Calculated properties

Within r2SCAN, CaCuSb in P-6m2 is found to have a sunlight absorbed by an opaque piece of 58 %, a daylight through a 10 nm film of 19 %, a width of hyperbolic range of 0.00 eV and a mean interband ε2 from 800 to 2500 nm of 1.7.

Within r²SCAN+U, Am2ZrTiO6 in I4/m is found to have a sunlight absorbed by an opaque piece of 76 %, a daylight through a 10 nm film of 76 %, a width of hyperbolic range of 0.00 eV and a mean interband ε2 from 800 to 2500 nm of 8.9.

Ag4TeSe in Amm2 was studied in r2SCAN, where its sunlight absorbed by an opaque piece equals 65 %, its daylight through a 10 nm film equals 47 %, its width of hyperbolic range equals 0.00 eV and its mean interband ε2 from 800 to 2500 nm equals 7.1.

TaNbO4 in P2/c was studied in r2SCAN, where its sunlight absorbed by an opaque piece equals 68 %, its daylight through a 10 nm film equals 53 %, its width of hyperbolic range equals 0.00 eV and its mean interband ε2 from 800 to 2500 nm equals 10.

Within r2SCAN, niobium(II) sulfide in Cm is found to have a sunlight absorbed by an opaque piece of 50 %, a daylight through a 10 nm film of 21 %, a width of hyperbolic range of 0.00 eV and a mean interband ε2 from 800 to 2500 nm of 21.

BaCaAu2P2 in P-3m1 was studied in r2SCAN, where its sunlight absorbed by an opaque piece equals 61 %, its daylight through a 10 nm film equals 31 %, its width of hyperbolic range equals 0.00 eV and its mean interband ε2 from 800 to 2500 nm equals 9.2.

La4BiAs3 in Pmmm was studied in r²SCAN+rVV10, where its sunlight absorbed by an opaque piece equals 64 %, its daylight through a 10 nm film equals 46 %, its width of hyperbolic range equals 0.00 eV and its mean interband ε2 from 800 to 2500 nm equals 10.

Within r²SCAN+rVV10, La4SbAs3 in Pmmm is found to have a sunlight absorbed by an opaque piece of 64 %, a daylight through a 10 nm film of 46 %, a width of hyperbolic range of 0.00 eV and a mean interband ε2 from 800 to 2500 nm of 9.9.